ordered Sn0.125Si0.375Ge0.5 (space group P-4m2, No. 115), +0.8% uniaxial deformation along [001] by r2SCAN -> mean electron effective mass 0.29 electron masses
ordered W0.5Mo0.5O3 (space group P4cc, No. 103), -1.5% uniaxial deformation along [001] by AM05 -> mean electron effective mass 0.22 electron masses
ordered GeS0.5Se1.5 (space group C2, No. 5), biaxially strained by -2.4% in the (001) plane by PBEsol -> mean electron effective mass 0.52 electron masses
Ge3Si3N8 (space group C2), +1.2% uniaxial strain along [001] by PBE -> mean electron effective mass 0.39 electron masses
In6P5As (space group C222, No. 21), biaxially strained by -1.2% in the (001) plane by PBEsol -> mean electron effective mass 0.04 electron masses
AlB2N3 (space group Fmm2, No. 42) by r2SCAN+rVV10 -> mean electron effective mass 0.64 electron masses
PbSnI4 (space group R-3m) by optB88-vdW -> mean electron effective mass 0.36 electron masses
InCu2ScO4 (space group C2/m, No. 12), uniaxial strain ∥ [001]: +3%, transverse dimensions constant by PBEsol -> mean electron effective mass 0.51 electron masses
Ba2Sb2O5 (space group P21/c, No. 14), biaxially strained by +2% in the (001) plane, cell otherwise fixed by PBEsol+D3(BJ) -> mean electron effective mass 0.52 electron masses
Cd3In2GeO8 (space group Cm), -2% uniaxial strain along [100] by LDA -> mean electron effective mass 0.16 electron masses
Pb2O3 (space group P21/c), +2.4% uniaxial strain along [100] by PBEsol -> mean electron effective mass 1.48 electron masses
AlGa2SbAs2 (space group Cm, No. 8), biaxially strained by -1% in the (001) plane by SCAN -> mean electron effective mass 0.06 electron masses
LaTaN2O (space group Fmmm), -1% uniaxial strain along [010] by PBEsol -> mean electron effective mass 0.34 electron masses
ScBN2 (space group Cm), +2% biaxial strain in the (001) plane, other dimensions held by PBE -> mean electron effective mass 0.93 electron masses
Cd5SSe3Te (space group Imm2, No. 44) by r2SCAN -> mean electron effective mass 0.10 electron masses
Cd4SSe2Te (space group Pm, No. 6), biaxially strained by +2% in the (001) plane by r2SCAN -> mean electron effective mass 0.10 electron masses
AlSc2N3 (space group P-3m1, No. 164) by r2SCAN -> mean electron effective mass 0.33 electron masses
Zn2Ga2InAlO8 (space group Pm, No. 6), -1% uniaxial deformation along [100] by PBEsol -> mean electron effective mass 0.22 electron masses
InSc4YN6 (space group C2/m, No. 12), biaxially strained by +2.4% in the (001) plane by PBEsol (remark: doubtful) -> mean electron effective mass 0.32 electron masses
NbTaS5 (space group Pmm2, No. 25) by rSCAN -> mean electron effective mass 1.03 electron masses
NaIO2Cl2 (space group Cmcm, No. 63) by LAK (remark: doubtful) -> mean electron effective mass 0.97 electron masses
Sn2CaBaO6 (space group P4/mmm, No. 123) by PBEsol -> mean electron effective mass 0.19 electron masses
ZnSiN2 (space group R3m, No. 160) by PBEsol -> mean electron effective mass 0.22 electron masses
InSc2YN4 (space group R-3m, No. 166), biaxially strained by +1% in the (10-10) plane by PBEsol (remark: doubtful) -> mean electron effective mass 0.37 electron masses
AlB3N4 (space group Imm2, No. 44), under an applied pressure of 1.5 GPa by LDA -> mean electron effective mass 0.56 electron masses
NbAlSr2O6 (space group P4/mmm, No. 123) by PBEsol (remark: doubtful) -> mean electron effective mass 0.40 electron masses
Nb2PbO6 (space group R3, No. 146), biaxially strained by +1.5% in the (0001) plane by PBE (remark: doubtful) -> mean electron effective mass 4.00 electron masses
B2Te5 (space group I4/m, No. 87) by revPBE -> mean electron effective mass 0.32 electron masses
AlN by r2SCAN -> mean electron effective mass 0.31 electron masses
Y2La4O9 (space group C2/m, No. 12), biaxially strained by -1.5% in the (100) plane by RPBE (remark: doubtful) -> mean electron effective mass 1.43 electron masses
In2AlGaS6 (space group R3) by PBE+D3(BJ) -> mean electron effective mass 0.10 electron masses
HfSnPb2O6 (space group R3m, No. 160), uniaxial strain ∥ [11-20]: -4.5%, transverse dimensions constant by PBEsol -> mean electron effective mass 0.33 electron masses